Relaxed structures from a DFT study of the reaction O-InMe2* → O-In(CH2)* + CH4 (hydrogen transfer between ligands; following O-H* + InMe3 → O-InMe2* + CH4; the grafted In is bonded to one O and one OH of the surface) on hydroxylated bixbyite In2O3(111), with 3.4 bridging OH per nm²

They can include metastable forms and reference structures, such as a clean host or a free molecule. Learned potentials proposed many of the starting structures, and made any amorphous part.

A slab (CH13In49O78), relaxed in r2SCAN+rVV10 with the first 49 atoms held:
141
Lattice="14.3236 0 0 -7.1618 12.4046 0 0 0 27.5" pbc="T T F"
H 4.276 0.312 6.001
H 11.913 3.546 6
H 5.291 8.563 6
H 0.086 6.326 6.257
H -1.729 9.163 6.256
H 1.632 9.319 6.257
O 4.125 0.157 6.938
O 12.12 3.493 6.937
O 5.232 8.755 6.94
O -0.043 6.332 7.211
O 1.694 9.202 7.21
O -1.659 9.272 7.21
O 3.449 5.996 7.622
O -3.696 6.416 7.621
O 0.241 12.394 7.621
O 8.838 3.029 7.812
O 5.363 3.233 7.812
O 7.277 6.14 7.812
O 10.528 0.13 7.859
O 2.008 3.218 7.858
O 8.942 9.052 7.859
In -1.904 5.331 8.169
In 3.492 8.091 8.17
In -1.595 11.385 8.169
In 3.666 1.933 8.328
In 7.031 1.986 8.265
In 10.812 2.209 8.328
In 9.084 5.096 8.264
In 5.364 5.319 8.264
In 7 8.26 8.328
In -0.003 8.269 8.389
In 1.7 5.216 8.525
In -3.497 8.32 8.525
In 1.79 11.269 8.525
In 0.347 2.245 8.673
In -5.394 10.978 8.673
In 5.04 11.583 8.672
O 1.87 0.644 8.817
O 12.826 1.298 8.816
O 6.782 10.46 8.818
O -0.257 4.351 9.133
O 3.517 10.007 9.134
O -3.268 10.448 9.133
O 5.279 0.783 9.196
O 11.002 4.181 9.196
O 5.198 7.437 9.195
O -1.653 7.294 9.305
O 1.667 7.327 9.305
O -0.021 10.185 9.306
O 7.318 2.231 10.346
O 5.429 4.945 10.343
O 8.721 5.175 10.346
O 3.464 2.351 10.535
O 7.46 8.192 10.521
O 10.544 1.828 10.559
O 1.952 4.911 10.703
O -3.898 8.269 10.697
O 1.93 11.659 10.696
O 0.297 2.038 10.848
O -5.546 11.141 10.83
O 5.265 11.646 10.837
In 6.903 10.184 11.113
In 2.037 0.868 11.185
In 5.373 1.314 11.187
In 12.551 1.343 11.164
In 10.5 4.023 11.212
In 5.574 7.044 11.2
In 0.003 4.155 11.319
In -3.582 10.332 11.311
In 3.551 10.335 11.267
In 7.159 4.108 11.377
In 0.243 10.485 11.44
In 8.765 1.181 11.541
In 3.804 4.223 11.487
In 1.798 6.954 11.462
In 8.915 6.969 11.465
In -2.05 7.381 11.465
O -0.258 6.274 11.817
O 1.841 9.041 11.806
O -1.608 9.53 11.797
O 5.19 9.028 11.872
O -1.926 3.386 11.95
O -3.279 12.392 11.966
O 6.838 0.065 12.084
O 10.849 5.909 12.135
O 3.765 6.483 12.213
O 5.579 3.047 12.399
O 8.89 3.246 12.412
O 6.995 6.002 12.382
O 7.252 10.47 13.235
O 1.587 0.948 13.334
O 12.662 0.939 13.303
O 3.577 10.674 13.36
O 0.267 3.965 13.501
O 3.287 4.093 13.484
O 9.026 7.444 13.475
O -3.899 10.177 13.478
O 9.037 0.723 13.667
O -1.852 7.608 13.82
O 1.534 7.066 13.916
In 5.432 9.465 13.94
O 0.313 10.293 13.878
In -0.314 6.045 13.997
In 2.08 9.208 13.991
In -1.812 9.671 13.978
In -1.693 3.049 14.115
In -3.767 12.332 14.118
In 7.076 0.085 14.201
In 10.657 6.316 14.336
In 7.101 12.335 14.281
In 10.929 0.12 14.439
In 3.457 6.078 14.382
In 1.854 2.914 14.474
In 8.943 2.921 14.5
In 5.162 3.204 14.467
In 7.273 6.274 14.454
In 8.748 9.266 14.456
O -1.994 5.048 14.79
O -1.892 11.608 14.805
O 6.979 2.137 14.904
O 8.939 5.017 14.9
O 5.411 5.284 14.914
O 3.634 1.839 15.039
O 10.882 2.221 15.018
O 6.877 8.29 14.989
O 3.786 8.435 15.045
O 5.429 11.271 15.342
O -0.014 1.924 15.415
O -5.518 11.365 15.414
O 2.144 4.788 15.715
O -4.102 8.115 15.692
O 2.692 11.182 15.977
H -0.17 1.942 16.366
H -5.48 11.457 16.372
H -4.195 8 16.642
In 4.327 9.941 16.642
H 2.263 4.782 16.669
H 2.185 11.552 16.708
C 4.628 9.388 18.614
H 4.158 8.461 18.933
H 5.633 9.513 19.013

A slab (CH13In49O78, net moment 2 μB), relaxed in r2SCAN+rVV10 with the first 49 atoms held:
141
Lattice="14.3236 0 0 -7.1618 12.4046 0 0 0 27.5" pbc="T T F"
H 4.276 0.312 6.001
H 11.913 3.546 6
H 5.291 8.563 6
H 0.086 6.326 6.257
H -1.729 9.163 6.256
H 1.632 9.319 6.257
O 4.125 0.157 6.938
O 12.12 3.493 6.937
O 5.232 8.755 6.94
O -0.043 6.332 7.211
O 1.694 9.202 7.21
O -1.659 9.272 7.21
O 3.449 5.996 7.622
O -3.696 6.416 7.621
O 0.241 12.394 7.621
O 8.838 3.029 7.812
O 5.363 3.233 7.812
O 7.277 6.14 7.812
O 10.528 0.13 7.859
O 2.008 3.218 7.858
O 8.942 9.052 7.859
In -1.904 5.331 8.169
In 3.492 8.091 8.17
In -1.595 11.385 8.169
In 3.666 1.933 8.328
In 7.031 1.986 8.265
In 10.812 2.209 8.328
In 9.084 5.096 8.264
In 5.364 5.319 8.264
In 7 8.26 8.328
In -0.003 8.269 8.389
In 1.7 5.216 8.525
In -3.497 8.32 8.525
In 1.79 11.269 8.525
In 0.347 2.245 8.673
In -5.394 10.978 8.673
In 5.04 11.583 8.672
O 1.87 0.644 8.817
O 12.826 1.298 8.816
O 6.782 10.46 8.818
O -0.257 4.351 9.133
O 3.517 10.007 9.134
O -3.268 10.448 9.133
O 5.279 0.783 9.196
O 11.002 4.181 9.196
O 5.198 7.437 9.195
O -1.653 7.294 9.305
O 1.667 7.327 9.305
O -0.021 10.185 9.306
O 7.316 2.232 10.347
O 5.427 4.95 10.345
O 8.721 5.184 10.348
O 3.465 2.341 10.532
O 7.45 8.194 10.53
O 10.546 1.832 10.563
O 1.957 4.911 10.701
O -3.897 8.269 10.7
O 1.929 11.659 10.699
O -5.548 11.138 10.834
O 5.265 11.647 10.843
O 0.299 2.042 10.852
In 6.899 10.185 11.116
In 2.037 0.863 11.179
In 5.377 1.305 11.188
In 12.553 1.35 11.159
In 10.501 4.03 11.212
In 5.569 7.049 11.204
In 0.006 4.16 11.322
In -3.581 10.33 11.312
In 3.55 10.344 11.273
In 7.159 4.111 11.374
In 1.808 6.954 11.445
In 0.241 10.487 11.437
In 8.763 1.187 11.537
In 3.807 4.207 11.472
In 8.913 6.974 11.466
In -2.046 7.383 11.464
O -0.241 6.287 11.833
O 1.844 9.035 11.815
O -1.605 9.528 11.804
O 5.176 9.029 11.896
O -1.922 3.395 11.951
O -3.28 12.389 11.968
O 6.839 0.06 12.093
O 10.852 5.915 12.144
O 3.761 6.477 12.232
O 5.585 3.042 12.4
O 8.889 3.262 12.41
O 6.985 6.002 12.386
O 7.247 10.471 13.243
O 1.588 0.941 13.333
O 12.667 0.95 13.304
O 3.558 10.697 13.376
O 0.27 3.975 13.51
O 3.274 4.04 13.461
O 9.015 7.445 13.479
O -3.9 10.173 13.483
O 9.035 0.749 13.652
O -1.848 7.611 13.832
O 0.322 10.292 13.898
In -0.313 6.056 14.008
O 1.565 7.06 13.972
In 2.078 9.195 13.984
In 5.427 9.484 13.958
In -1.807 9.673 13.985
In -1.694 3.07 14.113
In -3.761 12.323 14.118
In 7.09 0.079 14.212
In 10.653 6.322 14.341
In 7.104 12.338 14.28
In 10.928 0.167 14.415
In 3.426 5.984 14.363
In 1.843 2.88 14.472
In 8.936 2.936 14.495
In 5.164 3.174 14.466
In 7.259 6.275 14.451
In 8.742 9.267 14.457
O -1.995 5.06 14.804
O -1.886 11.608 14.812
O 6.983 2.133 14.921
O 8.925 5.029 14.913
O 5.385 5.271 14.917
O 10.882 2.253 15.015
O 6.86 8.289 15
O 3.631 1.823 15.055
O 3.77 8.6 15.166
O -0.019 1.918 15.42
O 5.435 11.287 15.35
O -5.524 11.362 15.419
O 2.144 4.732 15.732
O -4.116 8.116 15.701
O 2.709 11.461 16.094
H -0.166 1.943 16.372
H -5.478 11.458 16.377
H -4.214 7.994 16.65
In 4.245 10.081 16.635
H 2.346 4.687 16.671
H 2.32 11.974 16.81
C 4.572 9.617 18.659
H 4.85 8.617 18.973
H 4.465 10.347 19.453

A slab (CH13In49O78), relaxed in r2SCAN+rVV10 with the first 49 atoms held:
141
Lattice="14.3236 0 0 -7.1618 12.4046 0 0 0 27.5" pbc="T T F"
H 4.276 0.312 6.001
H 11.913 3.546 6
H 5.291 8.563 6
H 0.086 6.326 6.257
H -1.729 9.163 6.256
H 1.632 9.319 6.257
O 4.125 0.157 6.938
O 12.12 3.493 6.937
O 5.232 8.755 6.94
O -0.043 6.332 7.211
O 1.694 9.202 7.21
O -1.659 9.272 7.21
O 3.449 5.996 7.622
O -3.696 6.416 7.621
O 0.241 12.394 7.621
O 8.838 3.029 7.812
O 5.363 3.233 7.812
O 7.277 6.14 7.812
O 10.528 0.13 7.859
O 2.008 3.218 7.858
O 8.942 9.052 7.859
In -1.904 5.331 8.169
In 3.492 8.091 8.17
In -1.595 11.385 8.169
In 3.666 1.933 8.328
In 7.031 1.986 8.265
In 10.812 2.209 8.328
In 9.084 5.096 8.264
In 5.364 5.319 8.264
In 7 8.26 8.328
In -0.003 8.269 8.389
In 1.7 5.216 8.525
In -3.497 8.32 8.525
In 1.79 11.269 8.525
In 0.347 2.245 8.673
In -5.394 10.978 8.673
In 5.04 11.583 8.672
O 1.87 0.644 8.817
O 12.826 1.298 8.816
O 6.782 10.46 8.818
O -0.257 4.351 9.133
O 3.517 10.007 9.134
O -3.268 10.448 9.133
O 5.279 0.783 9.196
O 11.002 4.181 9.196
O 5.198 7.437 9.195
O -1.653 7.294 9.305
O 1.667 7.327 9.305
O -0.021 10.185 9.306
O 7.322 2.231 10.338
O 5.443 4.941 10.332
O 8.724 5.186 10.341
O 10.54 1.833 10.547
O 3.478 2.355 10.522
O 7.449 8.207 10.525
O 1.943 4.889 10.684
O -3.901 8.276 10.693
O 1.958 11.651 10.711
O 0.301 2.032 10.834
O -5.552 11.137 10.833
O 5.259 11.646 10.841
In 12.551 1.359 11.139
In 2.056 0.87 11.16
In 5.386 1.316 11.185
In 10.505 4.034 11.215
In 5.563 7.078 11.214
In 6.893 10.181 11.174
In 0.002 4.148 11.309
In -3.578 10.334 11.311
In 3.58 10.326 11.312
In 7.157 4.122 11.367
In 0.267 10.481 11.438
In 8.766 1.185 11.527
In 3.808 4.229 11.477
In 1.78 6.929 11.453
In 8.904 6.979 11.467
In -2.061 7.388 11.459
O -0.291 6.264 11.768
O 1.863 9.034 11.777
O -1.589 9.538 11.789
O -1.923 3.398 11.937
O -3.255 12.385 11.943
O 5.194 9.045 11.97
O 6.855 0.056 12.08
O 10.834 5.92 12.133
O 3.757 6.433 12.133
O 5.596 3.041 12.392
O 8.885 3.254 12.392
O 6.996 6.019 12.374
O 12.67 0.961 13.245
O 1.65 0.977 13.279
O 7.241 10.468 13.279
O 0.285 3.982 13.469
O 3.302 4.08 13.478
O 9.025 7.47 13.471
O -3.878 10.183 13.47
O 3.558 10.67 13.475
O 9.045 0.734 13.648
O 1.485 7.004 13.8
O -1.861 7.62 13.791
In 2.099 9.09 13.945
O 0.366 10.267 13.91
In -0.341 6.038 13.955
In -1.789 9.676 13.967
In -1.634 3.063 14.122
In -3.739 12.343 14.103
In 7.1 0.086 14.195
In 5.379 9.472 14.16
In -7.155 12.401 14.205
In 3.49 6.076 14.338
In 10.655 6.337 14.331
In 10.958 0.188 14.354
In 7.274 6.299 14.449
In 1.857 2.93 14.505
In 8.948 2.959 14.474
In 5.177 3.199 14.459
In 8.753 9.294 14.459
O -1.997 5.067 14.778
O 3.785 8.168 14.772
O -1.86 11.61 14.786
O 7.008 2.136 14.899
O 10.898 2.295 14.948
O 8.943 5.043 14.891
O 5.458 5.256 14.89
O 3.659 1.838 15.036
O 6.921 8.301 15.046
O 5.557 11.416 15.303
O 0.018 1.953 15.354
O -5.455 11.412 15.387
O 2.173 4.813 15.689
O -4.079 8.137 15.68
H -5.423 11.58 16.336
H -0.135 1.726 16.359
O 3.226 12.181 16.488
H 2.242 4.829 16.648
H -4.176 8.02 16.63
H 9.859 0.496 16.851
In 5.206 12.169 17.212
C -0.447 0.991 17.941
H 0.377 0.358 18.293
H -0.809 1.58 18.788

A slab (CH13In49O78), relaxed in r2SCAN+rVV10 with the first 49 atoms held:
141
Lattice="14.3236 0 0 -7.1618 12.4046 0 0 0 27.5" pbc="T T F"
H 4.276 0.312 6.001
H 11.913 3.546 6
H 5.291 8.563 6
H 0.086 6.326 6.257
H -1.729 9.163 6.256
H 1.632 9.319 6.257
O 4.125 0.157 6.938
O 12.12 3.493 6.937
O 5.232 8.755 6.94
O -0.043 6.332 7.211
O 1.694 9.202 7.21
O -1.659 9.272 7.21
O 3.449 5.996 7.622
O -3.696 6.416 7.621
O 0.241 12.394 7.621
O 8.838 3.029 7.812
O 5.363 3.233 7.812
O 7.277 6.14 7.812
O 10.528 0.13 7.859
O 2.008 3.218 7.858
O 8.942 9.052 7.859
In -1.904 5.331 8.169
In 3.492 8.091 8.17
In -1.595 11.385 8.169
In 3.666 1.933 8.328
In 7.031 1.986 8.265
In 10.812 2.209 8.328
In 9.084 5.096 8.264
In 5.364 5.319 8.264
In 7 8.26 8.328
In -0.003 8.269 8.389
In 1.7 5.216 8.525
In -3.497 8.32 8.525
In 1.79 11.269 8.525
In 0.347 2.245 8.673
In -5.394 10.978 8.673
In 5.04 11.583 8.672
O 1.87 0.644 8.817
O 12.826 1.298 8.816
O 6.782 10.46 8.818
O -0.257 4.351 9.133
O 3.517 10.007 9.134
O -3.268 10.448 9.133
O 5.279 0.783 9.196
O 11.002 4.181 9.196
O 5.198 7.437 9.195
O -1.653 7.294 9.305
O 1.667 7.327 9.305
O -0.021 10.185 9.306
O 7.322 2.231 10.338
O 5.443 4.941 10.332
O 8.724 5.186 10.341
O 10.54 1.833 10.547
O 3.478 2.355 10.522
O 7.449 8.206 10.524
O 1.942 4.889 10.684
O -3.901 8.276 10.693
O 1.958 11.652 10.711
O 0.3 2.031 10.834
O -5.551 11.137 10.833
O 5.259 11.646 10.841
In 12.55 1.359 11.139
In 2.056 0.871 11.161
In 5.386 1.315 11.185
In 10.504 4.034 11.214
In 5.563 7.078 11.214
In 6.893 10.18 11.172
In 0.002 4.148 11.309
In -3.578 10.334 11.312
In 3.58 10.327 11.313
In 7.157 4.121 11.367
In 0.267 10.481 11.438
In 8.766 1.185 11.528
In 3.808 4.229 11.477
In 1.78 6.929 11.454
In 8.904 6.979 11.466
In -2.061 7.388 11.459
O -0.291 6.264 11.768
O 1.863 9.034 11.777
O -1.589 9.538 11.789
O -1.923 3.398 11.937
O -3.256 12.385 11.943
O 5.193 9.045 11.968
O 6.855 0.056 12.08
O 10.834 5.92 12.132
O 3.757 6.433 12.133
O 5.596 3.041 12.391
O 8.885 3.253 12.392
O 6.996 6.019 12.374
O 12.67 0.961 13.246
O 1.649 0.977 13.279
O 7.243 10.465 13.276
O 0.283 3.98 13.471
O 3.302 4.08 13.478
O 9.025 7.47 13.47
O -3.878 10.182 13.47
O 3.557 10.671 13.475
O 9.046 0.732 13.649
O 1.485 7.003 13.801
O -1.861 7.621 13.791
In 2.099 9.091 13.945
O 0.366 10.267 13.91
In -0.341 6.038 13.956
In -1.788 9.676 13.968
In -1.636 3.064 14.122
In -3.739 12.343 14.103
In 7.101 0.085 14.196
In 5.38 9.471 14.157
In -7.155 12.398 14.202
In 3.49 6.076 14.339
In 10.655 6.337 14.331
In 10.959 0.188 14.359
In 7.274 6.299 14.45
In 1.857 2.93 14.505
In 8.947 2.96 14.474
In 5.177 3.199 14.459
In 8.754 9.294 14.459
O -1.997 5.068 14.778
O 3.785 8.169 14.773
O -1.86 11.61 14.785
O 7.007 2.135 14.898
O 10.895 2.298 14.946
O 8.942 5.043 14.89
O 5.457 5.256 14.892
O 3.659 1.837 15.036
O 6.921 8.3 15.046
O 5.56 11.41 15.298
O 0.017 1.951 15.355
O -5.455 11.411 15.385
O 2.173 4.812 15.69
O -4.079 8.134 15.68
H -5.427 11.581 16.334
H -0.128 1.723 16.351
O 3.238 12.182 16.491
H 2.241 4.827 16.648
H -4.174 8.017 16.629
H 9.882 0.503 16.859
In 5.219 12.13 17.221
C -0.43 0.941 17.96
H 0.4 0.301 18.284
H -0.782 1.503 18.83

A slab (CH13In49O78, net moment 2 μB), relaxed in r2SCAN+rVV10 with the first 49 atoms held:
141
Lattice="14.3236 0 0 -7.1618 12.4046 0 0 0 27.5" pbc="T T F"
H 4.276 0.312 6.001
H 11.913 3.546 6
H 5.291 8.563 6
H 0.086 6.326 6.257
H -1.729 9.163 6.256
H 1.632 9.319 6.257
O 4.125 0.157 6.938
O 12.12 3.493 6.937
O 5.232 8.755 6.94
O -0.043 6.332 7.211
O 1.694 9.202 7.21
O -1.659 9.272 7.21
O 3.449 5.996 7.622
O -3.696 6.416 7.621
O 0.241 12.394 7.621
O 8.838 3.029 7.812
O 5.363 3.233 7.812
O 7.277 6.14 7.812
O 10.528 0.13 7.859
O 2.008 3.218 7.858
O 8.942 9.052 7.859
In -1.904 5.331 8.169
In 3.492 8.091 8.17
In -1.595 11.385 8.169
In 3.666 1.933 8.328
In 7.031 1.986 8.265
In 10.812 2.209 8.328
In 9.084 5.096 8.264
In 5.364 5.319 8.264
In 7 8.26 8.328
In -0.003 8.269 8.389
In 1.7 5.216 8.525
In -3.497 8.32 8.525
In 1.79 11.269 8.525
In 0.347 2.245 8.673
In -5.394 10.978 8.673
In 5.04 11.583 8.672
O 1.87 0.644 8.817
O 12.826 1.298 8.816
O 6.782 10.46 8.818
O -0.257 4.351 9.133
O 3.517 10.007 9.134
O -3.268 10.448 9.133
O 5.279 0.783 9.196
O 11.002 4.181 9.196
O 5.198 7.437 9.195
O -1.653 7.294 9.305
O 1.667 7.327 9.305
O -0.021 10.185 9.306
O 7.317 2.231 10.347
O 5.427 4.949 10.345
O 8.721 5.184 10.348
O 3.465 2.341 10.531
O 7.45 8.194 10.531
O 10.546 1.832 10.563
O 1.956 4.91 10.701
O -3.897 8.269 10.7
O 1.929 11.659 10.699
O -5.548 11.138 10.834
O 5.266 11.648 10.843
O 0.3 2.042 10.852
In 6.898 10.185 11.117
In 2.037 0.863 11.179
In 5.377 1.304 11.189
In 12.554 1.35 11.159
In 10.501 4.031 11.212
In 5.568 7.049 11.204
In 0.007 4.16 11.322
In -3.581 10.33 11.312
In 3.55 10.345 11.273
In 7.159 4.111 11.374
In 1.808 6.954 11.444
In 0.241 10.487 11.437
In 8.764 1.187 11.537
In 3.807 4.206 11.47
In 8.913 6.974 11.466
In -2.046 7.383 11.464
O -0.24 6.287 11.833
O 1.844 9.035 11.815
O -1.605 9.529 11.804
O 5.175 9.028 11.896
O -1.922 3.396 11.95
O -3.28 12.389 11.969
O 6.839 0.059 12.093
O 10.853 5.915 12.143
O 3.76 6.475 12.231
O 5.585 3.041 12.4
O 8.889 3.262 12.41
O 6.984 6.002 12.386
O 7.246 10.471 13.245
O 1.587 0.941 13.334
O 12.668 0.952 13.305
O 3.558 10.7 13.375
O 0.269 3.976 13.512
O 3.272 4.035 13.459
O 9.015 7.445 13.479
O -3.901 10.172 13.483
O 9.035 0.75 13.654
O -1.848 7.612 13.832
O 0.323 10.292 13.899
In -0.314 6.058 14.008
O 1.565 7.059 13.973
In 2.079 9.195 13.983
In 5.425 9.485 13.959
In -1.807 9.673 13.985
In -1.695 3.071 14.113
In -3.763 12.321 14.12
In 7.09 0.079 14.212
In 10.652 6.321 14.341
In 7.103 12.339 14.281
In 10.929 0.168 14.416
In 3.423 5.977 14.361
In 1.842 2.877 14.473
In 8.935 2.937 14.495
In 5.163 3.171 14.465
In 7.257 6.274 14.451
In 8.742 9.266 14.457
O -1.996 5.061 14.804
O -1.887 11.607 14.812
O 6.983 2.132 14.922
O 8.924 5.028 14.914
O 5.383 5.269 14.917
O 10.881 2.254 15.014
O 6.86 8.288 15
O 3.631 1.821 15.056
O 3.77 8.606 15.165
O -0.017 1.918 15.421
O 5.434 11.289 15.352
O -5.521 11.362 15.419
O 2.151 4.733 15.735
O -4.115 8.116 15.7
O 2.714 11.468 16.102
H -0.161 1.944 16.374
H -5.469 11.46 16.377
H -4.207 7.997 16.649
In 4.243 10.083 16.638
H 2.371 4.691 16.671
H 2.319 11.983 16.813
C 4.569 9.557 18.646
H 5.078 8.634 18.903
H 4.229 10.158 19.482
